Simulation summary

## BeGaAsTe in Pna21
r²SCAN+rVV10 results
net spin moment: 0.00 Bohr magnetons per atom

## In4GaN5 in Pna21, (100) surface
r²SCAN+rVV10 results
surface energy γ: 1.69 J m-2

## tetragonal gallium in P4$_{2}$/mnm
r²SCAN results
mass per unit volume: 5.20 g cm⁻³
E$_{hull}$ (compound itself excluded from the hull): 290 meV per atom
cohesive energy (E$_{coh}$): 2.55 eV atom⁻¹
DOS at E$_{F}$: 0.37 per eV per atom
lab value: Ga (Cmce): cohesive energy 272 kJ/mol; Ga (orthorhombic, Cmce): density 5.907 g/cm³ (293 K)

## monoclinic Ag$_{8}$Os$_{13}$Te$_{26}$ in C2/m
r²SCAN+rVV10 results
volume: 22.2 Å³ per atom

## Sc3SnB in Pm-3m, (210) surface
PBEsol results
surface energy γ: 1.82 J m-2

## orthorhombic HgGe$_{5}$Si$_{2}$SbAs in Imm2
r²SCAN results
mass per unit volume: 5.58 g cm⁻³
E$_{hull}$ (compound itself excluded from the hull): 90 meV per atom
cohesive energy (E$_{coh}$): 3.40 eV atom⁻¹
DOS at E$_{F}$: 0.13 per eV per atom

## triclinic CaFeN$_{4}$ in P$\bar{1}$
r²SCAN results
volume: 11.4 Å³ per atom

## TaW in Fd-3m
r²SCAN results
K$_{0}$: 259 GPa

## BaBi4Ti2Sn2O15 in Cmc21, (111) surface
r²SCAN results
remark: may be polar
surface energy γ: 0.99 J m-2

## monoclinic Ba$_{6}$Sn$_{2}$NCl in P2$_{1}$/c
HSEsol results
computed band-gap energy: 0.79 eV

## 1T-titanium diselenide
r²SCAN+D4 results
shear modulus G: 23 GPa
modulus of elasticity: 56 GPa

## BaMgPt2O6 in C2221
r²SCAN results
shear modulus G: 41 GPa
modulus of elasticity: 107 GPa

## cubic Li$_{3}$Y$_{3}$Te$_{2}$O$_{12}$ in Ia$\bar{3}$d
HSE06 results
heat of formation: -2.43 eV atom⁻¹

## orthorhombic Ba$_{4}$Mn$_{3}$O$_{10}$ in Cmce
r²SCAN+U results
K$_{0}$: 111 GPa

## Ga2MoO6 in P42/mnm
r²SCAN results
remark: without LO-TO splitting
highest phonon wavenumber at q = 0 (without LO–TO splitting): 842 cm⁻¹

## orthorhombic Ca$_{3}$YTe$_{4}$ in Cmmm
r²SCAN+rVV10 results
K$_{0}$: 48 GPa

## Cu6TaNbTe8 in F-43m, temperature: 900, bands: hse06, carriers: electrons, doping: 19
perturbation theory (r²SCAN) results
AMSET input high-frequency relative permittivity: 8.7

## monoclinic Ba$_{8}$Mn$_{4}$O$_{13}$ in C2
r²SCAN+U results
volume: 17.3 Å³ per atom

## cubic VRe in Pm$\bar{3}$m
r²SCAN results
net spin moment: 0.00 Bohr magnetons per atom

## GeS2 in Cmc21
r²SCAN+rVV10 results
K$_{0}$: 28 GPa
lab value: GeS2 (amorphous): bulk modulus 13.5 GPa

## monoclinic Sr$_{4}$Cu$_{2}$O$_{7}$ in C2/m
r²SCAN+U results
K$_{0}$: 87 GPa

## tetragonal GaPSe$_{4}$ in I$\bar{4}$
r²SCAN results
volume: 26.8 Å³ per atom

## NaGaSnN2 in P63mc
HSE06 results
computed band-gap energy: 1.91 eV

## monoclinic V$_{3}$CrCoB$_{4}$ in Cm
r²SCAN results
shear modulus G: 222 GPa
modulus of elasticity: 533 GPa